{"formula": "MgHf4In5", "sg": "P4/mmm", "xc": "DFT-r2SCAN", "absorptive part ε2 of the interband dielectric function averaged from 800 to 2500 nm": 33}
{"formula": "YCo2B2C", "sg": "I4/mmm", "xc": "DFT-r2SCAN", "intraband plasma frequency [eV]": 3.19, "square root of the mean-square Fermi velocity [×10⁵ m/s]": 3.29, "ρλ [×10⁻¹⁶ Ω m²]": 16.6, "minimum plasma frequency [eV]": 2.69, "maximum Drude plasma frequency [eV]": 3.41, "resistivity–mean free path product along the best axis [×10⁻¹⁶ Ω m²]": 14.6}
{"formula": "HfRhSn", "sg": "P-62c", "xc": "DFT-r2SCAN", "density of states at the Fermi level with spin-orbit coupling [per eV per atom]": 0.38}
{"formula": "Ag2AuZn6 intermetallic", "sg": "C2/m", "xc": "DFT-r2SCAN", "ρλ product along the least favorable axis [×10⁻¹⁶ Ω m²]": 10.4}
{"formula": "YCuOS", "sg": "Pmmn", "xc": "DFT-r2SCAN", "S 3p orbital occupancy per atom": 5.0, "centre of gravity of the occupied S 3p states with respect to the top of the valence band [eV]": -4.16}
{"formula": "ScPd4Au intermetallic", "sg": "Cmmm", "xc": "DFT-r2SCAN", "reflectance dip wavelength [nm]": 700, "reflectivity at the dip [%]": 53}
{"formula": "LaNi4Ga6 intermetallic", "sg": "P-6m2", "xc": "DFT-r2SCAN", "Ga 4s orbital occupancy per atom": 1.1, "gallium 4s band centre (filled states only, Fermi level at zero) [eV]": -6.64, "Ga 4p orbital occupancy per atom": 2.2, "gallium 4p band centre (filled states only, Fermi level at zero) [eV]": -3.89}
{"formula": "barium gold germanide (BaAu3Ge)", "sg": "P4/nmm", "xc": "DFT-r2SCAN", "Vzz(Ge) [×10²¹ V/m²]": 4.28, "ηQ(Ge)": 0.00, "absolute value of eQV_zz/h at the germanium nucleus [MHz]": 20.3, "max. NQR freq. (Ge) [MHz]": 3.38}
{"formula": "RbNa2In3Br6", "sg": "C2/m", "xc": "DFT-HSE06", "calculated direct band gap [eV]": 3.17, "calculated Eg^SOC [eV]": 3.14}
{"formula": "Na2ScSbS4", "sg": "Imma", "xc": "DFT-r2SCAN", "average Bader volume of Na [Å³]": 9.1, "average Bader volume of Sc [Å³]": 10.5, "average Bader volume of Sb [Å³]": 19.6, "average Bader volume of S [Å³]": 30.5}
{"formula": "Zr3GeN", "sg": "Cmcm", "xc": "DFT-r2SCAN", "average Bader volume of Zr [Å³]": 15.6, "average Bader volume of Ge [Å³]": 24.8, "average Bader volume of N [Å³]": 12.7}
{"formula": "Y3Mg2Ru intermetallic", "sg": "Cmmm", "xc": "DFT-r2SCAN", "lightness (L*)": 79, "CIE 1976 a* coordinate": -1, "CIELAB b* (+ yellow, − blue)": 2, "CIELAB chroma": 2}
{"formula": "bismuth indium selenide (Bi3InSe6)", "sg": "R3m", "xc": "r2SCAN+rVV10", "Bi 6s orbital occupancy per atom": 2.0, "centre of gravity of the occupied Bi 6s states with respect to the top of the valence band [eV]": -10.47, "Bi 6p orbital occupancy per atom": 2.3, "In 5s orbital occupancy per atom": 1.0, "centre of gravity of the occupied In 5s states with respect to the top of the valence band [eV]": -5.80, "In 5p orbital occupancy per atom": 1.6}
{"formula": "Ho3Ni6Ga2 intermetallic", "sg": "Im-3m", "xc": "DFT-r2SCAN", "free-carrier plasma energy without interband screening [eV]": 2.23, "lowest plasmon energy [eV]": 14.64, "negative of the ratio of the real to the imaginary part of the permittivity at 633 nm": 0.53, "total solar absorptance of an opaque surface [%]": 38, "visible light transmittance of a 10 nm film [%]": 21, "absorptive part ε2 of the interband dielectric function averaged from 800 to 2500 nm": 46}
{"formula": "potassium yttrium protactinium sulfide (K3Y3PaS8)", "sg": "R-3m", "xc": "r2SCAN+rVV10", "Vzz(K) [×10²¹ V/m²]": -1.66, "ηQ(K)": 0.35, "absolute value of eQV_zz/h at the potassium nucleus [MHz]": 2.41, "max. NQR freq. (K) [MHz]": 1.23, "Vzz(Y) [×10²¹ V/m²]": 2.28, "ηQ(Y)": 0.10}
{"formula": "CaSn2Bi2", "sg": "R-3m", "xc": "r2SCAN+rVV10", "total solar absorptance of an opaque surface [%]": 42, "visible light transmittance of a 10 nm film [%]": 11, "hyperbolic window width [eV]": 0.00, "absorptive part ε2 of the interband dielectric function averaged from 800 to 2500 nm": 24}
{"formula": "sodium americium oxide (Na5AmO4)", "sg": "Immm", "xc": "DFT-r2SCAN", "atomic volume [Å3/atom]": 14.9}
{"formula": "titanium manganese telluride (Ti6MnTe2)", "sg": "P-62m", "xc": "DFT-r2SCAN", "lightness (L*)": 77, "CIE 1976 a* coordinate": 3, "CIELAB b* (+ yellow, − blue)": 1, "CIELAB chroma": 3}
{"formula": "Fe7Sb10O18Br8", "sg": "P-1", "xc": "r2SCAN+U+rVV10", "volume magnetization μ0M [T]": 0.17}
{"formula": "CoGa2 intermetallic", "sg": "Cmcm", "xc": "DFT-r2SCAN", "intraband plasma frequency [eV]": 3.51, "square root of the mean-square Fermi velocity [×10⁵ m/s]": 5.04, "ρλ [×10⁻¹⁶ Ω m²]": 20.6, "minimum plasma frequency [eV]": 1.93, "maximum Drude plasma frequency [eV]": 5.41, "resistivity–mean free path product along the best axis [×10⁻¹⁶ Ω m²]": 8.63}
{"formula": "BaCd2SbAs", "sg": "P3m1", "xc": "r2SCAN+rVV10", "reflectivity at 450 nm [%]": 41, "reflectivity at 550 nm [%]": 44, "reflectivity at 633 nm [%]": 42, "reflectivity at 650 nm [%]": 41}
{"formula": "lithium osmium oxide (Li5OsO5)", "sg": "C2/m", "xc": "DFT-r2SCAN", "E_coh (SOC) [eV atom⁻¹]": 4.58}
{"formula": "NaNpP2O7", "sg": "C2", "xc": "r2SCAN+U", "E_VBM − E_VBM(opposite spin) [eV]": 3.03, "energy of the other spin channel's band edge above the conduction band minimum [eV]": 0.24}
{"formula": "Sc6C3Se2", "sg": "C2/m", "xc": "DFT-r2SCAN", "second-order elastic constant C44 [GPa]": 64.3, "second-order elastic constant C55 [GPa]": 68.0, "second-order elastic constant C66 [GPa]": 75.3, "second-order elastic constant C15 [GPa]": -10.1, "second-order elastic constant C25 [GPa]": 10.8, "second-order elastic constant C35 [GPa]": 0.3}